Calculated properties

Q: What does r²SCAN + T-matrix and Boltzmann transport give for Zr on B's site in cubic BAs in F-43m (charge +1, Zr relaxed off the site, no free-carrier scattering, 1e20 defects/cm³) (remark: this method missed its lab check on dopants that give free carriers)?
A: The drop in κ_lat at T = 300 K is 93 % and the defect contribution to the thermal resistivity at 300 K is 9.4 m K/kW.